First-principles data

Mo5S6Se4 (space group Cm) / PET-MAD-S 1.6+D3(BJ) (machine-learned potential) / G_VRH: 32.61 GPa / Young's modulus (Voigt–Reuss–Hill average): 78.90 GPa / Hill-averaged Poisson ratio: 0.210
Mn3Al9Si (space group P63/mmc) / AM05 (remark: doubtful: it includes the strain energy of another functional's geometry) / enthalpy of formation: -0.30 eV per atom
InPt2ScSr (space group I-4m2), C_i (q = 0) defect, 25-atom supercell, referenced to the pure elements / PBEsol / E_f: 1.81 eV
HgCdTe2 (space group P2_1/c), freestanding sheet, 3L / LDA / CBM depth below vacuum: 4.34 eV
Ga5In3P2As6 (space group P1), Zn_In defect (site 3 of 3), sublattice concentration 1/6 / MS1 / theoretical widest band gap in the vicinity of the Fermi level: 0.334 eV / theoretical energy gap between occupied and unoccupied states: 0.000 eV
AgLiCdSiSe4 (space group I-4) / r²SCAN / enthalpy of formation: -0.71 eV per atom
ZnRh9Ti2 (space group P4/mmm), Ti_Zn (q = 0) defect, 48-atom host supercell / r²SCAN / density of electronic states g(E) within roughly 0.4 eV on either side of the Fermi level: 0.832 states/eV per atom
CsK2Sb (caesium potassium antimonide) (space group Fm-3m) / MACE-MPA-0 (machine-learned potential) / average volume per atom: 39.9 Å³/atom
Mg2B (space group C2/m), P_B defect, sublattice concentration 1/18 / r²SCAN / a-axis lattice constant: 5.469 Å / cell parameter along the b axis: 3.157 Å / c-axis lattice parameter: 11.26 Å / mean dopant–neighbour distance over the 3 closest atoms: 1.940 Å / relative change in volume per atom: 1.455 %
BiGaCdTe (space group Cm) / HISS / density of electronic states g(E) within roughly 0.4 eV on either side of the Fermi level: 0.040 states/eV per atom
TaZnAl2 (space group P4/mmm), neutral Ta vacancy, 32-atom cell, from the pure elements / r2SCAN+SOC / E_f: -0.19 eV
Al4Nb2La (space group I4/mmm), v_La (q = 0) defect, 28-atom supercell, referenced to the pure elements / TM (remark: doubtful: it includes the strain energy of another functional's geometry) / E_f: 3.57 eV
Fe2La2O3S2(100) (space group I4/mmm), 7.9 Å thin film / HSE06 (remark: doubtful: the run may have ended in a false, metastable or unconverged electronic or spin state) / theoretical bandgap energy: 0.00 eV
ScSb3Se4Te2, Cd_Sb defect (site 3 of 3) in a sheet, sublattice concentration 1/6 / HSE06 / theoretical energy gap between occupied and unoccupied states: 0.000 eV
KClF2 (space group R-3m) / r²SCAN / conduction-band effective mass: 1.35 m0
ZnAuRh2Ba4(11-20) (space group P-6m2), 4.5 Å thin film / PBEsol+DMFT / largest paramagnetic-state d-shell local moment at long times: 0.085 Bohr magnetons / largest instantaneous d-electron local moment: 0.905 Bohr magnetons / quasiparticle mass enhancement: 1.024
Al9CaSr2 (space group R-3m), v_Al (q = 0) defect (site 1 of 3), 48-atom host supercell / r²SCAN / avg. 1NN radial relaxation around the defect (+ outward, − inward): 0.050 Å / maximum displacement of a host atom from its unrelaxed position: 0.085 Å
TiAgZn6 (space group P4/mmm), Sc substituting for Ti, 1 in 4 / PET-MAD-S 1.6 (machine-learned potential) / substitution energy: -0.41 eV
AlMo2Ti(110) (space group F-43m), 8.8 Å thin film / HSE06 / density of electronic states g(E) within roughly 0.2 eV on either side of the Fermi level: 0.441 states/eV per atom
SnNiMn (space group F-43m), Co_Ni defect, sublattice concentration 1/8 / PBEsol / density of electronic states g(E) within roughly 0.4 eV on either side of the Fermi level: 0.705 states/eV per atom / spin polarisation near the Fermi level: 12.87 % / total spin magnetic moment of the cell: 24.6 Bohr magnetons / max. atomic spin moment ms: 3.248 Bohr magnetons
LaBaTe2 (space group P4/mmm) / HSE12 / density of electronic states g(E) within roughly 0.4 eV on either side of the Fermi level: 0.354 states/eV per atom
Ni5Ge(100) (space group Cmmm), 7.1 Å thin film / SevenNet-0 (machine-learned potential) / γ_surf: 1.69 J m-2
TiWZrHfTe8 (space group C2) / LDA (remark: doubtful: it includes the strain energy of another functional's geometry) / enthalpy of formation: -0.55 eV per atom
AgPd2Y4 (space group R-3m), Co_Pd defect, sublattice concentration 1/8 / r2SCAN+rVV10 (remark: doubtful: it includes the strain energy of another functional's geometry) / substitution energy: 1.71 eV
Fe2Co3Pt4 (space group C2/m), Mn substituting for Fe, 25% Mn / PBEsol+DMFT / largest paramagnetic-state d-shell local moment at long times: 3.570 Bohr magnetons / largest instantaneous d-electron local moment: 3.740 Bohr magnetons
TlFe2Se2(100) (space group I4/mmm), 3.6 Å thin film / PBEsol+DMFT / largest paramagnetic-state d-shell local moment at long times: 2.661 Bohr magnetons / largest instantaneous d-electron local moment: 2.829 Bohr magnetons
φ-In2Ag / HSE06 (remark: doubtful) / density of electronic states g(E) within roughly 0.4 eV on either side of the Fermi level: 0.315 states/eV per atom
AmI2 (americium diiodide) (space group P2_1/c), (001) surface, 11.4 Å thin film / r²SCAN / CBM depth below vacuum: 2.53 eV
Ba2Zn2SiSn (space group P-6m2) / HSE06 (remark: doubtful: it includes the strain energy of another functional's geometry) / enthalpy of formation: -0.49 eV per atom
diamond cubic elemental silicon(311), 9.8 Å film with H-terminated surfaces / PBEsol / E_vac − E_VBM: 4.95 eV
Ca4Pt3Ag (space group R-3m), neutral Ca-on-Pt antisite (8-fold site), 32-atom cell / N12 / density of electronic states g(E) within roughly 0.4 eV on either side of the Fermi level: 0.413 states/eV per atom
Pd4PtFe5 (space group P4/mmm), Li_Pd defect (site 1 of 2), 12.5% Li substitution / PBEsol / a-axis lattice constant: 2.657 Å / c-axis lattice parameter: 18.61 Å / mean dopant–neighbour distance over the 12 closest atoms: 2.642 Å / relative change in volume per atom: -0.916 %